Computed values

With DFT (PBEsol), we obtain for Li2PdH4 [I4/mmm] an incompressibility of 33 GPa.

Calculations on a freestanding sheet of Bi3AsSeSTe4 (with the lattice vectors of Bi3SbSeSTe4) with DFT-LDA (remark: doubtful) yield a conduction band minimum below the vacuum level of 4.84 eV.

With DFT (PBE), we obtain for Hf3NbN4 [P-1] (C2/m-ordered, unlike-pair fraction 42%) a length of lattice vector a of 3.180 Å, a unit-cell parameter b of 5.497 Å, a c-axis lattice parameter of 5.578 Å, a volumetric mass density of 12.38 g/cm^3 and an average nearest-neighbor distance of 2.229 Å.

With SevenNet-0 (machine-learned potential), we obtain for Al2B2N3As [Pmm2] (remark: doubtful: it includes the strain energy of another functional's geometry) an E_form of -0.13 eV atom⁻¹.

Calculations on PtCoGeSi [P21] with PET-OMat-S (machine-learned potential) (remark: without LO-TO splitting) yield a maximum zone-center phonon frequency (no LO-TO splitting) of 377 cm^-1.

With DFT-LDA, we obtain for MgCdZnO3 [Cm] (+3% [001] uniaxial strain) an elastic strain energy of 1.667 meV per atom and a uniaxial normal stress (compression negative) of 1.499 GPa.

Calculations on Nb2Mo2SSe7 [P3m1] with GFN1-xTB (tight binding) yield a cell volume per atom of 18.4 Å³/atom.

Calculations on TiSn3S6Se2 [Cm] with DFT (PBEsol) yield an E_form of -0.58 eV atom⁻¹.

With DFT-LDA, we obtain for AgSbF2Br2 [P4mm] (-1% biaxial strain parallel to (001)) (remark: doubtful: it relaxed to a cell whose proportions differ from the given one's by over 8%) an average DOS within approximately ±0.2 eV of the Fermi level of 0.097 states/eV per atom, an elastic strain energy of 1.007 meV per atom and an average in-plane stress (tensile positive) of -0.932 GPa.

With DFT (PBE), we obtain for K2Fe12P7 [P-6] a cell volume per atom of 12.6 Å³/atom.

With PET-MAD-S 1.6+D3(BJ) (machine-learned potential), we obtain for Ga4AlSb5 [I-4] an E_form of -0.21 eV atom⁻¹.

With DFT-LDA, we obtain for NbTa3P4 [Pm] (under uniaxial strain of +2.4% in the [100] direction, other dimensions fixed) an average DOS within approximately ±0.2 eV of the Fermi level of 0.431 states/eV per atom.

Calculations on AlAg3 [Pm-3m] with DFT (PBE) yield a cell volume per atom of 17.1 Å³/atom.

Calculations on RuNiCu [P3m1] with LAK yield an average DOS within approximately ±0.2 eV of the Fermi level of 1.084 states/eV per atom and an average Fermi velocity of 3.232 10⁵ m/s.

Calculations on LiAgB2C2 [P-3m1] with vdW-DF-cx yield an average DOS within approximately ±0.2 eV of the Fermi level of 0.044 states/eV per atom.

With DFT (PBE), we obtain for MnGeO4 [Cmmm] (+3% shear strain between [001] and [010]) a magnetization M of 0.00 μB per atom.